{"compound": "C₅H₅ClIN", "space_group": "#11", "system": "-1.5% uniaxial strain along [001]", "method": "HSE06+D3", "lattice parameter along the a axis [Å]": 6.959, "cell parameter along the b axis [Å]": 6.592, "lattice constant c [Å]": 8.370, "crystallographic density Dx [g/cm³]": 2.141, "average distance from each atom to its closest neighbor [Å]": 1.242, "min. N–1NN distance [Å]": 1.047}
{"compound": "SrZrSe₃", "space_group": "#62", "system": "+1% uniaxial strain along [001], other dimensions held", "method": "PBEsol", "strain energy per atom [meV atom⁻¹]": 0.620, "σ_uniaxial (tensile > 0) [GPa]": 0.848}
{"compound": "CuInSn2O6", "space_group": "R3", "system": "-1% uniaxial strain along [11-20]", "method": "MACE-MPA-0 (machine-learned potential)", "strain energy per atom [meV atom⁻¹]": 0.660, "σ_uniaxial (tensile > 0) [GPa]": -1.639}
{"compound": "ordered Hf₀.₅Ti₀.₅MnCu₄Ga₂", "space_group": "#139", "method": "r2SCAN", "volume per atom [Å³ per atom]": 13.5}
{"compound": "ordered Sc₀.₂₅Al₀.₇₅N", "space_group": "#215", "method": "PBEsol", "arithmetic mean of the Voigt and Reuss shear moduli [GPa]": 78.99, "Young's modulus E in the Hill approximation [GPa]": 207.3, "elastic modulus C11 [GPa]": 244.0, "elastic modulus C12 [GPa]": 154.1, "elastic modulus C44 [GPa]": 115.2}
{"compound": "Ni₂Co₃RuSi₄", "space_group": "#12", "method": "r2SCAN", "density of states within about 0.4 eV of the Fermi energy [states/eV per atom]": 0.535, "ΔE relative to the P2/m configuration [meV atom⁻¹]": -16.63}
{"compound": "Ru₃NiAl₄", "space_group": "#65", "method": "PBEsol", "calculated VBM–CBM gap [eV]": 0.00}
{"compound": "Co₄Ni₃", "space_group": "#139", "method": "MACE-MPA-0 (machine-learned potential)", "elastic modulus C44 [GPa]": 140.7, "νH": 0.284, "longitudinal sound velocity vl (polycrystalline) [km s⁻¹]": 6.340, "transverse wave speed cT in a polycrystalline solid [km s⁻¹]": 3.480, "elastic Debye temperature θD [K]": 520.4}
{"compound": "ZnInSbTe", "space_group": "R3m", "method": "HSE06", "calculated VBM–CBM gap [eV]": 0.95}
{"compound": "Rb₂CoF₄", "space_group": "#139", "system": "spins ferromagnetic", "method": "rMS-RPBEl", "net magnetization [Bohr magnetons per atom]": 0.43}
{"compound": "SrMg2Ag", "space_group": "Cmcm", "method": "LDA", "remark": "doubtful: it includes the strain energy of another functional's geometry", "E_form [eV atom⁻¹]": -0.22}
{"compound": "CsCoCrO4", "space_group": "Pmmn", "method": "r2SCAN", "net magnetization [Bohr magnetons per atom]": 0.29}
{"compound": "Nb₂Ti₃V₄", "space_group": "#164", "system": "+2% biaxial strain in the (0001) plane", "method": "LDA", "calculated VBM–CBM gap [eV]": 0.00}
{"compound": "Mo₄Al₂CN", "space_group": "#162", "method": "r2SCAN", "crystallographic density Dx [g/cm³]": 7.409, "average distance from each atom to its closest neighbor [Å]": 2.291, "lattice parameter along the a axis [Å]": 5.073, "lattice constant c [Å]": 13.99, "average Mo-site bond length (3 nearest neighbors) [Å]": 2.131}
{"compound": "elpasolite Cs₂KGaF₆", "method": "r²SCANh", "calculated direct gap Eg,dir [eV]": 8.196}
{"compound": "La₂SiBr₂", "space_group": "#164", "method": "rev-vdW-DF2", "volume per atom [Å³ per atom]": 32.9}
{"compound": "CuTaF₆", "space_group": "#132", "method": "PET-MAD-S 1.6 (machine-learned potential)", "frequency of the lowest Γ-point optical mode (negative values denote imaginary frequencies) [cm-1]": -47.10}
{"compound": "Ag2Cu5", "space_group": "I4/mmm", "method": "HSE06", "E_form [eV atom⁻¹]": 0.04}
{"compound": "wurtzite ZnSe", "space_group": "P63mc", "system": "-1.5% uniaxial strain along [11-20]", "method": "PBEsol", "electron effective mass [mₑ]": 0.10, "expt.": "unstrained ZnSe (F-43m): electron mass 0.16 m_e (298 K, density-of-states)"}
{"compound": "PdSi₂", "space_group": "#58", "method": "r2SCAN", "crystallographic density Dx [g/cm³]": 5.678, "average distance from each atom to its closest neighbor [Å]": 2.398, "lattice parameter along the a axis [Å]": 5.757, "cell parameter along the b axis [Å]": 5.963, "lattice constant c [Å]": 2.770, "minimum Pd–neighbor distance d_min [Å]": 2.471}
{"compound": "Co₃PtNi₂", "space_group": "#10", "system": "+1.5% uniaxial strain along [010]", "method": "r2SCAN", "net magnetization [Bohr magnetons per atom]": 1.28}
{"compound": "dhcp Al", "system": "+0.75% biaxial strain in the (0001) plane", "method": "r2SCAN", "density of states within about 0.2 eV of the Fermi energy [states/eV per atom]": 0.360, "avg. Fermi velocity vF [10⁵ m/s]": 13.59, "strain energy per atom [meV atom⁻¹]": 1.215, "mean in-plane stress σ∥ (positive = tensile) [GPa]": 1.568}
{"compound": "orthorhombic inverse perovskite Ca₃SiO", "space_group": "#62", "system": "-0.5% biaxial strain in the (010) plane", "method": "r2SCAN", "strain energy per atom [meV atom⁻¹]": 0.576, "mean in-plane stress σ∥ (positive = tensile) [GPa]": -0.782}
{"compound": "CeCoNiAs2", "space_group": "P4/nmm", "system": "-3.6% uniaxial strain along [110], other dimensions held", "method": "r2SCAN", "density of states within about 0.2 eV of the Fermi energy [states/eV per atom]": 0.603, "strain energy per atom [meV atom⁻¹]": 15.24, "σ_uniaxial (tensile > 0) [GPa]": -8.520}